| Formula | Symmetry | Case | Functional | Remark | Result |
|---|---|---|---|---|---|
| 4H-CSi | - | Ni_Si, 4H polytype, charge 0, spin 1, on the hexagonal site of Si, about Cs symmetry, nucleus: C with 4 Si at 1.88 to 1.89 Å, 4.74 Å from the atom with the most spin, mean of 2 alike | PBEsol on HSE06 geometries | - | ¹³C Fermi contact term a 5.01 MHz; anisotropic ¹³C HFC A_aniso (A∥ = A_iso + 2A_aniso) 1.35 MHz; local spin population from Voronoi analysis 0.024 electrons |
| C | Fd-3m | vacancy of C, charge -1, spin 3/2, about Td symmetry, nucleus: C with 3 C at 1.50 Å, with the most spin, mean of 4 alike | r2SCAN on HSE06 geometries | in a test radical the isotropic part was over 25% off the all-electron value | ¹³C Fermi contact term a 106 MHz; anisotropic ¹³C HFC A_aniso (A∥ = A_iso + 2A_aniso) 21.7 MHz |